Simulation summary

| formula | space group | functional | result |
|---|---|---|---|
| Zr₄FeRh | I422 | r2SCAN | principal EFG component Vzz at the Zr site -7.85 ×10²¹ V/m²; EFG asymmetry (Zr) 0.79; Zr quadrupolar coupling constant CQ (absolute value) 33.4 MHz; position of the highest-frequency peak in the zirconium NQR spectrum 9.15 MHz; principal EFG component Vzz at the Fe site -0.83 ×10²¹ V/m²; EFG asymmetry (Fe) 0.00 |
| LaAg₇Zn₅ | Imm2 | r2SCAN | unscreened free-carrier plasma energy ħω_p 5.01 eV; minimum unscreened plasma energy over polarizations 4.87 eV; energy of the lowest-lying plasmon 8.80 eV; LSPR quality factor −ε′/ε″ (λ = 633 nm) 1.3; solar absorptivity of the opaque material 25 %; daylight transmittance of a 10 nm film 32 % |
| LaIrAl₅ | P4/mmm | r2SCAN | density of states at the Fermi level with spin-orbit coupling 0.23 per eV per atom; cohesive energy with SOC 4.65 eV per atom |
| Au₆Ge₂Bi | C2/m | r2SCAN | imaginary part of the interband dielectric function at 0.5 eV 96; imaginary part of the interband dielectric function at 0.75 eV 78; imaginary part of the interband dielectric function at 1 eV 64; imaginary part of the interband dielectric function at 1.25 eV 47; imaginary part of the interband dielectric function at 1.5 eV 37; imaginary part of the interband dielectric function at 2 eV 22 |
| BaSrPt | C2/m | r2SCAN+rVV10 | partial DOS of Ba 5d states at EF per eV and Ba atom 0.43; partial DOS of Sr 4d states at EF per eV and Sr atom 0.28; partial DOS of Pt 5d states at EF per eV and Pt atom 0.036 |
| Cs₂CrH₄F₁₀ | P2₁/c | r2SCAN+U | bulk modulus divided by modulus of rigidity 2.55; speed of sound (longitudinal) 2.78 km/s; transverse sound velocity 1.41 km/s; average elastic wave velocity vm 1.58 km/s; TD 192 K; lower limit of lattice thermal conductivity 0.52 W m-1 K-1 |
| Sr₂GaBiSb | Pmmn | r2SCAN+rVV10 | mean imaginary dielectric constant ε₂ due to interband transitions at wavelengths of 800 to 2500 nm 3.9 |
| Mg₈CuAg₂ | C2/m | r2SCAN | formation energy -0.08 eV per atom |